Al2SiTe(0001) surface (space group P-3m1, trigonal) by r2SCAN+rVV10 => ionization energy 4.1 eV
neodymium hexaboride (space group Pm-3m, cubic) by DFT (r2SCAN) => contrast of the reflectance between polarisations at 633 nm 0 points, mean ε2 of the transitions between bands from 800 to 2500 nm 1.9, mean absorption of a small sphere in water from 700 to 1350 nm 23.7 μm² per μm³, mean absorption of a small sphere in water from 400 to 700 nm 13.7 μm² per μm³